When InSb in I4/m is calculated with r2SCAN, the calculated energy band gap is 0.00 eV. In the lab, InSb (ZnS type, F-43m) shows a band gap of 0.17 eV (298 K).
We ran HSE12s+SOC on tetragonal In2Cu2Co2TiZr in P-4m2 ((110) in-plane biaxial strain of -1.6%) and found that its calculated energy band gap is 0.00 eV.
We ran HSE06 on monoclinic ordered In0.5Ga0.5Se in P2_1/m and found that its calculated energy band gap is 1.12 eV.
When monoclinic Ag4Sr3BaSb4 in C2/m is calculated with r2SCAN+SOC (remark: doubtful: the gap is so narrow that the bands may be crossed or inverted), the calculated energy band gap is 0.11 eV.
When ZrCoAs in F-43m (-2.4% biaxial strain in the (001) plane) is calculated with PBEsol, the calculated energy band gap is 1.20 eV.
When monoclinic Ge2SSeTe2 in C2 is calculated with rev-vdW-DF2, the calculated energy band gap is 0.21 eV.
When trigonal SnHfO in P3m1 is calculated with rVV10, the calculated energy band gap is 0.00 eV.
When tetragonal Sr2Ba2P2O in I4/mmm ((001) in-plane biaxial strain of +1%) is calculated with HSE06, the calculated energy band gap is 1.28 eV.
When tetragonal AgCu2 in P4/nmm (fixed Cu2Sn cell) is calculated with HSE06, the calculated energy band gap is 0.00 eV.
We ran HSE12 on trigonal VTi3C2As2 in P3m1 (fixed Ti3VC2Sb2 cell) and found that its calculated energy band gap is 0.00 eV.
We ran r2SCAN+rVV10 on ZrSnSe3Te in P3m1 (on the lattice of ZrTiSe3Te) and found that its calculated energy band gap is 0.00 eV.
We ran HSE06 on orthorhombic Sn5InNi2Sr2 in Amm2 and found that its calculated energy band gap is 0.00 eV.